Calculated properties

DFT (PBEsol) predicts that PtNiCu3 (space group R3m, #160) (+3% biaxial strain in the (0001) plane) has a density of states N(E) averaged over approximately EF ± 0.2 eV of 0.831 states/eV per atom, a spin polarisation of the electronic states near the Fermi level of -44.51 %, a largest on-site spin moment of 0.417 Bohr magnetons, an elastic strain energy of 24.34 meV per atom and a mean in-plane stress σ∥ (positive = tensile) of 9.850 GPa.
DFT (PBEsol) predicts that Ba2RuTaO6 (space group P4/mmm) (remark: doubtful) has a density of states N(E) averaged over approximately EF ± 0.2 eV of 0.334 states/eV per atom and a spin polarisation of the electronic states near the Fermi level of -21.05 %.
DFT (PBE) predicts that purple plague (AuAl2) (at 16 GPa) has a density of states N(E) averaged over approximately EF ± 0.2 eV of 0.278 states/eV per atom and an average Fermi velocity of 11.28 10⁵ m/s.
DFT (r2SCAN) gives silver arsenide (space group Pmm2, #25) a density of states N(E) averaged over approximately EF ± 0.2 eV of 0.282 states/eV per atom.